Computed values

WC predicts that tetragonal Co$_5$Ir [P4/mmm] has a net magnetic moment of 1.34 μB/atom.
HSE03 predicts that a sheet of CuCl2 (-2.4% uniaxial strain in its plane, at right angles to a shortest lattice vector) has a net magnetic moment of 0.33 μB/atom.
vdW-DF-cx gives SrCoCuGe2 [I-4m2] (at the lattice parameters of SrPdCuGe2) a net magnetic moment of 0.18 μB/atom.
optPBE-vdW predicts that Ni3CoPt4 [C2/m] has a net magnetic moment of 0.65 μB/atom.
BLYP gives tetragonal MnAl [P4/mmm] (-1.5% strain applied along the [110] axis) a net magnetic moment of 1.12 μB/atom.
DFT (PBEsol) predicts that rhombohedral SrCoNi$_3$O$_8$ [R$\bar{3}$m] has a net magnetic moment of 0.07 μB/atom.
LDA (VWN) predicts that tetragonal CrPt$_4$CoP [P4/mmm] has a net magnetic moment of 0.30 μB/atom.
DFT-LDA gives tetragonal MgMnSe$_2$ [P4/mmm] (remark: not the ground state) a net magnetic moment of 1.08 μB/atom.
LDA+SOC predicts that orthorhombic Nb$_2$WReSe$_8$ [Pmm2] has a net magnetic moment of 0.00 μB/atom.
DFT (PBEsol) predicts that VO2 [Cmcm] has a net magnetic moment of 0.33 μB/atom.
B3PW91 predicts that trigonal Ba$_2$CoZnO$_2$S$_2$ [P3m1] (at the lattice parameters of Sr$_2$CoZnO$_2$S$_2$) has a net magnetic moment of 0.38 μB/atom.
HSE06 hybrid DFT gives NiS2F2 [C2/m] a net magnetic moment of 0.37 μB/atom.